Computed values

Q: What does optB86b-vdW on r2SCAN geometries give for Sc on Pt's site in PtAl2 (space group Fm-3m) (remark: not checked against measurements)?
A: The solution energy of Sc relative to bulk Sc and bulk Pt is 4.00 eV.

Q: What does ωB97M-V//ωB97X-D3(BJ) give for the gas-phase protolysis TaH3Cp2 + CH3SH → TaH2(CH3S)Cp2 + H2 (remark: this method missed its lab check on transition metals' reaction enthalpies)?
A: The 298 K reaction enthalpy is -43.9 kJ/mol, the Gibbs free energy of the products relative to the reactants at 100 °C and 1 bar is -24.4 kJ/mol, the Gibbs free energy of the products relative to the reactants at 200 °C and 1 bar is -19.1 kJ/mol, the Gibbs free energy of the products relative to the reactants at 300 °C and 1 bar is -14.0 kJ/mol and the Gibbs free energy of the products relative to the reactants at 400 °C and 1 bar is -9.0 kJ/mol.

Q: What does r2SCAN ΔSCF on r2SCAN+rVV10 geometries give for a C atom (bonded to 3 H and Si; C-Si 1.86 Å; one of 5 alike) of intact adsorbed SiMe3(NHSiMe3) on Ir(111) surface with a 1/4 ML (2×2) oxygen overlayer in fcc hollow sites (coverage 0.98 × 10¹⁴ cm⁻²) (remark: not checked against measurements)?
A: The core-level C 1s binding-energy shift (relative to C bonded to 3 H and Si in gaseous SiMe3(NHSiMe3), after adding the adsorbate-free surface's work function) is -0.39 eV.

Task: estimate the r2SCAN on r2SCAN+rVV10 geometries result for a surface O atom (bonded to 3 Zn, and to In of the adsorbate; 0.1 Å below the adsorbate-free surface's top heavy atom) beside the adsorbed product of the step O-H* + In(acac)3 → O-In(acac)2* + Hacac on hydroxylated wurtzite ZnO(0001) with a bridging OH density of 5.6 × 10¹⁴ cm⁻² (coverage 0.92 × 10¹⁴ cm⁻²) (remark: the slab has an unscreened polarization field; the product may have lower forms).
Answer: ground-state q_Bader(O) -1.25 e and QTAIM charge of O in the presence of the core hole, including the hole's charge -0.80 e

Q: What does r2SCAN on PBEsol geometries give for randomly placed Ru atoms on Ni sites in nickel monoaluminide (NiAl) (space group Pm-3m) (6.1 defects per 100 lattice sites, i.e. 12% of the Ni sublattice)?
A: The N(EF) is 0.43 states/(eV atom).

Q: What does BEEF-vdW on rescaled rev-vdW-DF2 geometries give for outward F diffusion at NiSi(010) (Ni/Si termination) (b < a < c, F coverage 1.7 nm⁻², from the lowest-energy site at 2.15–4.3 Å depth to that at ≤ 2.15 Å) (remark: not checked against measurements; a lower route may have been missed; the saddle leads to a state with a displaced host atom; not the effective barrier, as the route passes a lower minimum that would trap the atom)?
A: The energy of the saddle point relative to the starting site, without zero-point energy is 0.20 eV.

Task: estimate the r2SCAN meta-GGA result for niobium trialuminide (NbAl₃) (space group I4/mmm) (D0_22, constant P = −2 GPa, tension ∥ [001], other stress components relaxed, stress and strain relative to the hydrostatic reference).
Answer: ΔH at tensile strain ε = 1% 1.3 meV atom⁻¹, ΔH at tensile strain ε = 2.5% 8.0 meV atom⁻¹, ΔH at tensile strain ε = 5% 30.9 meV atom⁻¹, ΔH at tensile strain ε = 7.5% 66.7 meV atom⁻¹, ΔH at tensile strain ε = 10% 113.4 meV atom⁻¹ and ΔH at tensile strain ε = 12.5% 169.1 meV atom⁻¹

Task: estimate the r2SCAN meta-GGA result for indium arsenide (InAs) (space group F-43m) (shear plane (001), shear direction [110], remaining stresses zero).
Answer: shear modulus G at small strain 39 GPa

Q: What does r2SCAN meta-GGA give for Mg interstitial in a-Ru₅₀Zr₅₀ (relaxed from the largest voids, site-averaged) (remark: not checked against measurements; a learned potential made the glass; some hops end in hardly any well)?
A: The solution energy at the transition state of the lowest-barrier hop (bulk Mg reference) is 1.73 eV.

Task: estimate the HISS result for the Os_In defect in bixbyite indium oxide (space group Ia-3) (In site with O coordination number 6 and average bond distance 2.18 Å, supercell moment 3 μB for charge +2, 2 μB for charge +1) (remark: such values missed their lab check).
Answer: relaxation energy in charge state +2, from the equilibrium geometry of charge state +1 0.88 eV, electron–phonon coupling strength (Huang–Rhys factor) in charge state +2, from the geometry of charge state +1 17, energy of the effective phonon mode at charge +2, 1D configuration coordinate for the +2/+1 transition 47 meV, relaxation energy in charge state +1, from the equilibrium geometry of charge state +2 0.85 eV, electron–phonon coupling strength (Huang–Rhys factor) in charge state +1, from the geometry of charge state +2 17 and energy of the effective phonon mode at charge +1, 1D configuration coordinate for the +2/+1 transition 45 meV

Task: estimate the ωB97X-D3(BJ) result for gaseous Ta(NH2)3Br2.
Answer: electric dipole magnitude 1.35 D

Task: estimate the r2SCAN+rVV10 result for the etch step CH2F2(g) → CH2F (on 1 Cu) + F (on 1 Cu), with the surface's Cu-Cu and Cu-Cu formed (CH2F2 breaking its C-F bond) on bare Cu₂O(111) slab (1.24 nm² supercell) (remark: the surface is metastable, as it has a lower form; charges from the smooth valence density).
Answer: total Bader charge of the gas-derived atoms in the adsorbed product state -0.80 e

Q: What does r2SCAN on HSE06 geometries give for the (Si_Ge + N_O) complex in tetragonal germanium dioxide (charge 0, spin 1/2, about C2v symmetry, nucleus: Si with 5 O at 1.80 to 1.81 Å and 1 N at 1.89 Å, part of the defect, 1.89 Å from the atom with the most spin) (remark: the isotropic part lacks core polarization)?
A: The A_iso(²⁹Si) is 28.6 MHz and the b(²⁹Si) (A∥ = a + 2b) is -0.17 MHz.

Task: estimate the LDA on PBEsol geometries result for randomly placed Al atoms on Si sites in cobalt disilicide (CoSi₂) (space group Fm-3m) (2.9 defects per 100 lattice sites, i.e. 4% of the Si sublattice).
Answer: N(EF) 0.37 states/(eV atom)

Task: estimate the PBE0-D3(BJ)/SMD//B3LYP-D4 result for Si-Si bond cleavage in SiH(SiH₃)₂-SiH₃ (a cluster model of silicon) by F⁻ in aqueous solution (2 additional explicit water molecules, 1 M etchant, associative mechanism) (remark: this method missed its lab check).
Answer: G(reactant complex) − G(separated reactants) at 25 °C 33.4 kJ/mol, G(TS1) − G(separated reactants) for Si–F formation at 25 °C 54.1 kJ/mol, Gibbs free energy at 25 °C of adduct intermediate Int1 referenced to the infinitely separated reactants 47.4 kJ/mol, relative Gibbs energy of TS2 (Si-Si cleavage, 25 °C, separated reactants = 0) 108.6 kJ/mol, free energy of intermediate 2, with the bond cleaved and a new group on the centre, relative to the isolated reactants at 25 °C 89.7 kJ/mol and Gibbs free energy change from the separate reactants to transition state 3 (forming the Si–O bond and transferring H) at 25 °C 105.0 kJ/mol

Q: What does r2SCAN+rVV10 give for the reaction O-H* + BCl3 → O-BCl2* + HCl (first ligand exchange) on chlorinated α-Al2O3(0001), with 5.1 terminal Cl and 5.1 bridging OH per nm² (1.37 nm² cell) (remark: this method missed its lab check on barriers)?
A: The reaction barrier with respect to the adsorbed initial state is 1.88 eV, the transition state energy ETS referenced to the non-interacting reactants is 1.65 eV and the effective barrier with desorption included (largest climb from any state to a later one along the reaction path) is 1.88 eV.

Q: What does ωB97X-D3(BJ) give for gaseous Zr(tBu)(OMe)3⁺ (doublet, cation of: (tert-butyl)trimethoxozirconium)?
A: The Zr–C interatomic distance (central atom to ligand) is 2.438 Å, the Zr–O interatomic distance (central atom to ligand) is 1.891 Å, the minimum C-Zr-O angle is 105 degrees, the widest C–Zr–O angle is 106 degrees and the bond angle ∠(O–Zr–O) is 113 degrees.

Task: estimate the RPBE result for the Ni adatom on Ni/Si-terminated δ-Ni2Si(011) (unreconstructed surface, lowest-energy termination) (remark: not checked against measurements; may depend on the cell's size; may not be converged with the cell's size; this ideal face wouldn't be stable in equilibrium).
Answer: effective formation energy, measured from the perfectly stoichiometric bulk crystal at 300 °C -0.94 eV

Task: estimate the ωB97M-V with measured sublimation enthalpies result for the reaction Ru(hfac)2(CO)2(g) + 8 chd(g) → Ru(s) + 9 C6H6(g) + 6 CO(g) + 12 HF(g) (chd: 1,3-cyclohexadiene, hfac: hexafluoroacetylacetonate) (remark: this method missed its lab check).
Answer: 298 K reaction enthalpy -4.65 eV

Task: estimate the ωB97X-D3(BJ) result for gaseous Ti(OMe)4(SMe2)⁺ (doublet, cation of: (dimethyl sulfide)tetramethoxotitanium).
Answer: shortest central atom–ligand distance d(Ti–O) 1.744 Å, maximum centre-to-ligand Ti–O distance 1.897 Å, Ti–S interatomic distance 3.695 Å, minimum bond angle θ(O–Ti–O) 105 degrees, widest O–Ti–O angle 112 degrees and minimum O-Ti-S angle 33 degrees

Q: What does LAK on r2SCAN geometries give for an O atom (bonded to 2 In, 1 Ga and 1 Zn; 3.19 Å from the defect) at interstitial H (charge -1; as H on metal; nearest metals In at 1.8 Å, In at 2.0 Å, Ga at 3.2 Å, Zn at 3.3 Å and Ga at 3.5 Å) in amorphous 3:1:1 indium-gallium-zinc oxide (remark: such values missed their lab check; a learned potential made the glass; usually not the lowest form at this charge)?
A: The nuclear quadrupole coupling constant C_Q of ¹⁷O is -2.36 MHz.

Q: What does r2SCAN meta-GGA give for a hydroxyl's O at interstitial H (charge +1) in amorphous In-Ga oxide (In:Ga = 1:1) (remark: such values missed their lab check; a learned potential made the glass; some sites include a lasting rearrangement of the glass)?
A: The mean magnitude of the ¹⁷O quadrupolar coupling constant C_Q over 32 sites is 5.51 MHz, the ¹⁷O C_Q magnitude (min of 32 sites) is 1.91 MHz, the highest absolute value of C_Q(¹⁷O) across 32 sites is 6.88 MHz, the 1σ spread in the magnitude of C_Q(¹⁷O) across 32 sites is 1.16 MHz, the average absolute quadrupolar coupling constant C_Q of O-17, 5 sites bonded to 2 In is 5.80 MHz and the mean absolute nuclear quadrupole coupling constant C_Q of oxygen-17 across the 9 sites bonded to 2 indium and 1 gallium neighbours is 5.02 MHz.

Q: What does r2SCAN meta-GGA give for an O atom (bonded to 3 In and 1 Zn; 3.17 Å from the defect) at an O vacancy holding two H (charge +2; as one H on metal and a hydroxyl; the missing O was bonded to 1 In and 2 Zn; nearest metals Zn at 1.7 Å, In at 2.1 Å, Zn at 2.5 Å, In at 3.4 Å and In at 3.5 Å) in amorphous In-Zn oxide (In:Zn = 2:1) (remark: not checked against measurements; a learned potential made the glass; without the cell's charged background, about 0.2 eV higher per unit of positive charge; with the core hole its sign may differ)?
A: The O 1s binding energy shift without final-state effects, relative to the O average in the defect-free film is 0.04 eV and the defect-induced initial-state shift in the O 1s binding energy of the same atom is 0.17 eV.

Q: What does rev-vdW-DF2 give for MoI4 adsorbed on Mo(110) precovered with 10.7 O per nm² (1.12 nm² cell) (remark: this method missed its lab check on clean surfaces; the layer rearranges into a higher form than its reference, and a lower one may exist; it may split as it lands; the layer has a lower arrangement that the search missed)?
A: The adsorption energy E_ads (negative = bound) is -3.52 eV.